Calculated properties

the tin lead magnesium selenide Sn$_{2}$PbMg$_{3}$Se$_{6}$ [C2/m] was studied in PET-OMat-S (machine-learned potential), where its formation enthalpy equals -0.8 eV/atom.

Within PBE, a neutral silicon vacancy (next to 4 Si) in Si$_{7}$C [P$\bar{4}$3m] (32-atom host supercell, Si-rich regime) is found to have a ΔE$_{f}$ of 2.0 eV.

Lead replacing indium (next to 1 In and 3 Se) in ordered In$_{0.75}$Ga$_{0.25}$Te$_{0.5}$Se$_{0.5}$ [P3m1] (substitution level 1/12) was studied in LDA (remark: doubtful), where its net spin magnetization integrated over the cell equals 0.367 μ_B and its maximum local spin moment equals 0.032 μ_B.

Within PBEsol, a (110)-oriented film of europium monoxide (approximately 9 Å thick) is found to have a unit-cell parameter a of 3.512 angstrom, a lattice parameter b of 4.967 angstrom, an average nearest-neighbor distance of 2.379 angstrom and a thickness excluding van der Waals radii of 7.066 angstrom.

The (10-10) surface of NiAs-type ScTe [P63/mmc] (3.5 Å film) was studied in MACE-MPA-0 (machine-learned potential), where its surface energy γ equals 0.6 J/m^2.

The (11-20) surface of wurtzite AlN [P63mc] (4.7 Å film) was studied in HSE06@PBE, where its calculated direct gap E$_{g}$,dir equals 3.286 eV. In experiments on bulk AlN (wurtzite, P63mc), the band gap is 6.28 eV (300 K).

The (110) surface of MoNiSi [F-43m] (5.9 Å film) was studied in PBEsol, where its net spin moment equals 0.2 μB/atom.

Within PET-OMat-S (machine-learned potential), the Ni-Rh-Cu-Al compound NiRh$_{3}$Cu$_{2}$Al$_{2}$ [Fmm2] is found to have an isotropic shear modulus μ (Hill approximation) of 55.26 GPa, an E$_{Hill}$ of 150.2 GPa, a highest zone-center phonon frequency of the computed cell of 380.2 cm-1, a ΔE$_{mix}$ vs. Pmm2 Ni$_{2}$CuAl and Pmm2 Rh$_{2}$CuAl of 13.83 meV per atom, a Voigt-Reuss-Hill Poisson ratio ν$_{VRH}$ of 0.359 and a longitudinal sound velocity v$_{l}$ (polycrystalline) of 5.372 km s⁻¹.

I substituting for S in CdHgSTe [R3m] (1 in 7) was studied in PBEsol (remark: doubtful), where its unit-cell edge length c equals 21.41 angstrom.

Within MS2, a neutral O interstitial in TiMoS2Se2 [P-6m2] (24-atom cell, from the pure elements) (remark: doubtful: it includes the strain energy of another functional's geometry) is found to have a ΔE$_{f}$ of -1.6 eV.

A sheet of MgSn3O4 [I4mm] (2 layers) was studied in PBE0@PBE, where its calculated direct gap E$_{g}$,dir equals 3.349 eV.

the tin copper oxide SnCuO$_{2}$ [P4mm] was studied in PBE+D3(BJ), where its V/N equals 15 Å3/atom.

Within PET-MAD-S 1.6+D3(BJ) (machine-learned potential), Sn2NBr [Pmn21] is found to have a lowest zone-center optical phonon frequency (negative if imaginary) of 49.62 cm-1.

Bismuth replacing lead (site 3 of 3) in Pb$_{6}$SeTe$_{5}$ [P$\bar{3}$m1] (substitution level 1/18) was studied in PBEsol, where its substitution energy equals 0.9 eV.

Sb$_{2}$AsPO$_{10}$ [C2] was studied in PBE, where its electron band mass equals 0.53 m0.

The (100) face of hafnium cobalt nickel silicide HfCoNiSi$_{2}$ [I$\bar{4}$m2] (film 5.6 angstroms in thickness) was studied in vdW-DF-cx, where its surface energy γ equals 2.8 J/m^2.

Within PBEsol, sodium lutetium sulfide [R$\bar{3}$m] is found to have a calculated widest DOS gap near the Fermi level E$_{F}$ of 2.150 eV and a calculated energy separation between the highest filled and lowest empty states of 2.150 eV.

Within r2SCAN, a neutral Na vacancy (site 7 of 7) in Na7Al3O8 [P-1] (36-atom cell) is found to have a net spin magnetization integrated over the cell of 1 μ_B and a maximum local spin moment of 0.168 μ_B.

A freestanding sheet of platinum telluride PtTe [R$\bar{3}$m] (1L) was studied in LDA (VWN)+SOC, where its density of electronic states g(E) within roughly 0.2 eV on either side of the Fermi level equals 0.591 states/eV per atom.

Within rev-vdW-DF2, a neutral ruthenium vacancy (site 3 of 3) in Ru-Pt compound Ru$_{5}$Pt [P$\bar{6}$m2] (24-atom supercell at +1.5% (0001) epitaxial strain) is found to have a density of electronic states g(E) within roughly 0.4 eV on either side of the Fermi level of 1.168 states/eV per atom.

Within PBE+D3(BJ), a freestanding sheet of hafnium titanium tin sulfide Hf$_{2}$TiSnS$_{8}$ [P2/m] (2-layer) is found to have an E$_{vac}$ − E$_{CBM}$ of 5.9 eV.

A freestanding sheet of MoSeTe [Cm] (1L) was studied in PET-OMat-S+D3(BJ) (machine-learned potential), where its formation enthalpy equals -0.3 eV/atom.

a (11$\bar{2}$0)-oriented PtSeTe surface [P3m1] (film 3.9 angstroms in thickness) was studied in PBEsol, where its average nearest-neighbor distance equals 2.425 angstrom, its vertical distance between the film's topmost and bottommost nuclei equals 2.993 angstrom and its shortest interatomic distance equals 2.348 angstrom.

Fe substituting for Ge in ZnGeN2 [P3m1] (1 in 9) was studied in r2SCAN (remark: doubtful: the moment doesn't fit the electron count, so bands are partly filled on this k-mesh), where its calculated energy separation between the highest filled and lowest empty states equals 0.000 eV.